Calculated properties

Compound	Space group	Theory	Result	experimental value
monoclinic Lu$_4$Cu$_6$S$_9$	C2/m, No. 12	GGA-PBE	calculated smallest direct band-gap energy E$_g$,dir 1.63 eV	-
orthorhombic Gd$_3$Ni$_3$IrGa$_2$	Imma, No. 74	r²SCAN	crystallographic density D$_x$ 10.63 g/cm^3; formation energy ΔE$_{cp}$ relative to the most competing phases 79 meV per atom; cohesive energy per atom 4.86 eV per atom; density of states at the Fermi energy 0.68 per eV per atom	-
triclinic PdTe$_2$Cl$_6$	P-1, No. 2	optB86b-vdW	crystallographic density D$_x$ 3.70 g/cm^3; formation energy ΔE$_{cp}$ relative to the most competing phases 55 meV per atom	-
monoclinic Nd$_2$MgSnO$_6$	P2$_1$/c, No. 14	r²SCAN	cell volume per atom 12.7 Å³ per atom	-
Be2C	Fm-3m	HSE06+D3	net magnetic moment μ 0.00 Bohr magnetons per atom	-
tetragonal BeAl$_2$S$_4$	I-4, No. 82	r²SCAN	calculated smallest direct band-gap energy E$_g$,dir 3.42 eV	-
hexagonal boron monoarsenide	P6$_3$mc, No. 186	r²SCAN	formation energy -0.10 eV per atom	-
monoclinic (S$_2$Cl$_3$)$_2$(SO$_4$)	C2, No. 5	r²SCAN+D4	crystallographic density D$_x$ 2.19 g/cm^3; formation energy ΔE$_{cp}$ relative to the most competing phases 166 meV per atom	-
Ru2ClF5	C2	HSE	bandgap calculated with the HSE06 hybrid functional 1.82 eV	-
tetragonal ordered K$_{1.5}$Na$_{0.5}$S	P4$_2$/mcm, No. 132	r²SCAN+rVV10	cell volume per atom 30.5 Å³ per atom	-
L12 MnZn$_3$	Pm-3m, No. 221	r²SCAN	largest atom-resolved magnetic moment 3.56 μB; saturation magnetization 0.00 T; abs(P(E$_F$)) 0.0 %; FM stabilisation energy against the most favourable competing order -39 meV per magnetic atom	MnZn3 (α): ordered moment = 2.5 μB (for Mn, neutron diffraction)
tetragonal CsLiCu$_2$Se$_3$	P4$_2$/mmc, No. 131	r²SCAN	cell volume per atom 23.5 Å³ per atom	-